sodium copper oxide Na$_{3}$Cu$_{5}$O$_{4}$ (Cm, monoclinic), neutral missing O atom ($\mathrm{v_{O}}$) (next to 2 Cu), 24-site supercell / PBE0 / calculated widest gap near the Fermi level 2.386 eV / calculated gap between filled and empty levels 2.386 eV
lanthanum yttrium tantalum oxide LaYTa$_{2}$O$_{8}$ (C2, monoclinic), neutral missing Ta atom ($\mathrm{v_{Ta}}$) (site 1 of 2), 24-site supercell / DFT (PBEsol) / mean outward shift of the defect site's first shell of neighbours 0.276 Å / largest shift of a host atom 0.406 Å
ZrO2 (Pca21) / HSE06 hybrid DFT / calculated band gap 5.57 eV [measured: ZrO2 (phase not stated): band gap = 5.7 eV (approximate)]
sodium beryllium arsenide NaBeAs (P6$_{3}$/mmc, hexagonal), (11$\bar{2}$0) face, 7.6 Å thick film / r2SCAN meta-GGA / calculated smallest direct gap 2.068 eV
gallium aluminum arsenide GaAl$_{2}$As$_{3}$ (P3m1, trigonal), (11$\bar{2}$0) face, 4.0 Å thick film / DFT-LDA (remark: doubtful: it includes the strain energy of another functional's geometry) / surface energy 0.72 J/m²
ScVSi$_{2}$S$_{2}$ (P4mm, tetragonal), Ti at the vanadium position ($\mathrm{Ti_{V}}$), substituted fraction x = 1/4 / DFT (PBE) / lattice constant a 3.461 Å / lattice constant c 7.824 Å / mean distance from the doped site to its 9 nearest neighbours 2.638 Å / change in volume per atom 0.969 %
Ag (R-3m), (0001) surface, 14.2 Å film / SCC-DFTB (tight binding) / density of states within about 0.2 eV of the Fermi level 0.354 states/eV per atom
GaAlPSb (R3m, rhombohedral), (11$\bar{2}$0) face, 4.1 Å thick film / DFT (PBE) / ionization potential 5.24 eV